First-principles data

rev-vdW-DF2 run on atomic H adsorbed on Rh(111) precovered with 7.9 O per nm², 1.01 nm² cell (remark: the search may have missed a lower arrangement of the layer) finished: nearest surface Rh distance from adsorbate H = 1.81 angstrom
HISS run on V_O near the a-SiO2/a-InGaZnO4 interface, model 2, 3.0 Å into the amorphous SiO2 from interface 2, at a site bonded to 2 Si (remark: one site in one model; one charge is only metastable; the same calculation in HSE06 missed its lab check) finished: thermodynamic transition level ε(+2/+1) relative to the valence band maximum of amorphous InGaZnO4 = 4.17 eV
r²SCAN run on P42/nmc-phase ZrO2 whose cation sites are 6.25% La and whose O sites are 1.56% vacant, the vacancies compensating the dopant, clamped to the polar phase's (111) plane at +1% biaxial strain, in its own lowest orientation, one quasi-random Zr30La2O63 cell (remark: the same calculation in r2SCAN+rVV10 missed its lab check; the tetragonal cell is distorted, and is tetragonal only on average) finished: direction-averaged clamped-strain static permittivity = 40.8, out-of-plane static dielectric constant (constant strain, fourfold axis ~55° from the surface normal) = 32.3, lowest principal static κ at fixed strain = 21.6, second-largest principal static permittivity at constant strain = 39.7, highest principal static relative permittivity at constant strain = 61.2
LAK run on hexagonal LaPd2Ga3 in No. 191, r2SCAN structure finished: ballistic-limit conductance per cross-sectional area, current crossing the (0001) plane = 0.408 ×10¹⁵ S/m², ballistic-limit conductance per cross-sectional area, current crossing the (10-10) plane = 0.623 ×10¹⁵ S/m², ballistic-limit conductance per cross-sectional area, current crossing the (11-20) plane = 0.643 ×10¹⁵ S/m², ballistic-limit conductance per cross-sectional area, current crossing the (10-11) plane = 0.584 ×10¹⁵ S/m²
transition-state theory on r2SCAN+rVV10 run on clean Si(001)-2×1 with a single P atom immediately beneath the site, reaction SiH4(g) → SiH3* + H* (dissociative adsorption) at the two atoms of one dimer (bare Si and bare Si), 2.36 nm² cell (remark: this method missed its lab check on barriers) finished: log₁₀ of the first-order rate constant for reaction from the adsorbed state, in s⁻¹, at 800 °C = 10.9, log₁₀ of the first-order rate constant for reaction from the adsorbed state, in s⁻¹, at 1000 °C = 11.0
r²SCAN run on alpha-Al2O3, substitutional H on the O site finished: number of singly occupied orbitals in the +1 charge state = 0.0, number of singly occupied orbitals in the 0 charge state = 1, number of singly occupied orbitals in the -1 charge state = 0.0, local magnetic moment on the H atom in charge state 0, within its PAW sphere = 0.03 μ_B
r²SCAN run on amorphous Ga-Zn oxide (Ga:Zn = 1:2), O atom (bonded to 2 Ga and 2 Zn; to 2 Ga and 1 Zn without the defect; 3.44 Å from the defect) at interstitial H (charge -1; as a hydroxyl; nearest metals Zn at 2.3 Å, Zn at 2.4 Å, Ga at 2.6 Å, Ga at 2.6 Å and Ga at 2.9 Å) (remark: not checked against measurements; a learned potential made the glass; metals trap two of the electrons, and in HSE06 such forms are almost never as stable as charge +1; without the cell's charged background, about 0.2 eV higher per unit of positive charge; with the core hole its sign may differ) finished: O 1s binding energy shift in the initial-state approximation, relative to the O mean in the pristine film = 0.14 eV, defect-induced initial-state shift in the O 1s binding energy of the same atom = -0.16 eV
PBEsol ΔSCF on r2SCAN+rVV10 geometries run on Si(100)-(2×1) with every dimer capped by one OH and one H, the OH groups aligned on one side of the row, N atom (in C6H19N3Sn; bonded to H, 2 C and Sn; donating an H bond to O) of reacted Sn(NMe2)4 (split into C6H19N3Sn (with H from the slab, on Si) and C2H6N (on Si)), coverage 0.85 per nm² (remark: not checked against measurements; other products may be lower) finished: N 1s core-level shift relative to N bonded to 2 C and Sn in gas-phase Sn(NMe2)4 = 0.82 eV
r2SCAN-D4//ωB97X-D3(BJ) run on gas-phase dissociation TaEtCl3 → TaCl3 + C2H5 (remark: not checked against measurements; a ground state's spin is unsure) finished: ΔE_diss(0 K) = 2.57 eV
r2SCAN+rVV10 run on single Cr atom on Se-deficient freestanding monolayer InSe, one Se atom removed from the top surface, where it lands from above, in a periodic sheet of 63 atoms finished: top filled electronic level, measured from the vacuum level on the side where the atom sits = -5.16 eV, lowest unoccupied eigenvalue aligned to the electrostatic vacuum potential on the atom's side = -4.06 eV
PBEsol ΔSCF on r2SCAN+rVV10 geometries run on clean (100)-oriented TiN surface, surface Ti atom (bonded to 5 N, and to O of the adsorbate; level with the adsorbate-free surface's top heavy atom) beside intact adsorbed N2O, coverage 0.86 per nm² (remark: its lab check passed, but had no case like this; at best metastable, as a reacted form is lower) finished: ΔBE(Ti 2p3/2) vs. the substrate peak = 0.33 eV
RPBE run on RuAl in Pm-3m, Ru on Al's site paired with one Al vacancy (remark: the same calculation in r2SCAN missed its lab check on diffusion in compounds; its lowest form is Ru vacancy plus 2 × Ru on Al's site; uses lower magnetic states in which it wasn't relaxed) finished: diffusion energy barrier = 2.58 eV, Q (formation plus migration), stoichiometric crystal at 300 °C = 5.40 eV, transition-state energy referenced to the unreconstructed defect = 1.34 eV
GGA-PBEsol run on F in an interstitial site of the Σ3 (111)[1-10] symmetrical tilt boundary in CsCl-structured RhAl, one solute atom per 0.61 nm² (remark: not checked against measurements; the fracture surfaces are metastable) finished: Rice-Wang change in cleavage work per impurity atom (negative when embrittling), impurity at its minimum-energy site on either cleaved surface = -3.10 eV
HSE06 on r2SCAN+rVV10 geometries run on rocksalt Al0.75Sc0.25N co-doped with 2.08% Zn on the cation sublattice and 2.08% O on the anion sublattice, stress-free, one quasi-random Al35Sc12ZnN47O cell (remark: not checked against measurements) finished: VBM relative to wurtzite, aligned at the anions = 0.95 eV, conduction-band offset relative to the wurtzite phase, aligned at the anions = -0.64 eV
r²SCAN run on non-crystalline In–Ga–Zn oxide with [In]:[Ga]:[Zn] = 1:1:4, O atom (bonded to 1 In, 1 Ga and 2 Zn; 3.19 Å from the defect) at interstitial H (charge -1; as H on metal; nearest metals Zn at 1.7 Å, Zn at 1.7 Å, In at 2.8 Å, Ga at 3.0 Å and Zn at 3.4 Å) (remark: such values missed their lab check; a learned potential made the glass; usually not the lowest form at this charge) finished: ¹⁷O quadrupole coupling C_Q (eQV_zz/h) = 3.14 MHz, quadrupolar asymmetry = 0.24
DFT-LDA run on polar orthorhombic (Pca21) ZrO2, (001) film at 0% biaxial strain, single domain, axis 1 the long one and 3 along the polarization as counted from fluorite (remark: not checked against measurements) finished: elastic constant C44 = 87 GPa, elastic constant C55 = 94 GPa, elastic constant C66 = 131 GPa
r2SCAN+rVV10 on rescaled rev-vdW-DF2 geometries run on I in place of one Ir atom 4.6 Å below the stepped Ir(211) surface (remark: the same calculation in rev-vdW-DF2 missed its lab check on pure metals) finished: reaction energy for substituting I for Ir, consuming HI(g) and yielding ½ H2(g) and Ir(s) = 4.93 eV
r2SCAN+rVV10 run on tetragonal (P42/nmc) ZrO2 supercell with 12.5 La atoms per 100 cation sites and 3.12 compensating vacancies per 100 O sites, with the dopants filling consecutive cation planes stacked along [001] of the polar phase, stress-free, Zr28La4O62 cell (remark: this method missed its lab check; the tetragonal cell is distorted, and is tetragonal only on average) finished: direction-averaged clamped-strain static permittivity = 33.9, lowest principal static κ at fixed strain = 30.1, second-largest principal static permittivity at constant strain = 35.5, highest principal static relative permittivity at constant strain = 36.0
scalar-relativistic Hartree-Fock run on single gas-phase pair of neutral Se and Bi atoms, lowest electronic state found, relative to the separate atoms (remark: not checked against measurements; lacks spin-orbit coupling, which matters here) finished: pair potential V(r) at r = 1.8 Å = 8.358 eV, pair potential V(r) at r = 2 Å = 2.533 eV, pair potential V(r) at r = 2.2 Å = 0.234 eV
DD-PBE0 on r2SCAN geometries run on an extra Mo atom in amorphous SiOₓ with x = 1.5, charge +1, Fermi level at mid-gap, mean over cells' lowest sites (remark: not checked against measurements; the glass is a bond-switching model; the glass settled further in some cells; this method may prefer other sites) finished: solution energy referenced to the isolated Mo atom = -0.86 eV
DD-PBE0 on HSE06 geometries run on β-Si3N4, pair made of substitutional P on the Si site and a vacancy on the N sublattice, charge -1, spin 1/2, on the N site with 3 Si at a mean 1.74 Å, about C1 symmetry, nucleus: Si with 4 N at 1.73 to 1.74 Å, 5.03 Å from the atom with the most spin (remark: this charge is never the stable one; the isotropic part lacks core polarization) finished: isotropic ²⁹Si hyperfine parameter A_iso = -48.2 MHz, anisotropic ²⁹Si hyperfine constant b (A∥ = a + 2b) = -2.50 MHz
r²SCAN run on Si dangling bond (backed by three Si) with N in place of the Si near the interface of nitrided SiO2 on Si(001), 1.4 Å into the Si from interface 1 (remark: one site in one model; not checked against measurements) finished: passivation reaction energy (negative if exothermic) exchanging atoms with N2 molecules and Si (Fermi level at mid-gap of Si) = -0.87 eV
harmonic transition-state theory on RPBE//rev-vdW-DF2 run on the reaction Cu(P(CH3)3)* → Cu* + P(CH3)3* on Al-terminated θ-CuAl2(001) finished: log10 kf(200 °C) in s⁻¹ = 3.0, log10 kf(300 °C) in s⁻¹ = 4.7, log10 kf(400 °C) in s⁻¹ = 5.9
r²SCAN run on m-HfO2, substitutional Re on the Hf site, net spin 1 μB at charge -2 and 0 μB at charge -3, in a metastable form at charge -2 (remark: one charge is never the lowest (negative U); the host also self-traps holes; such energies were too low in their lab check) finished: vertical emission energy for radiative hole capture at charge state -3 = 3.22 eV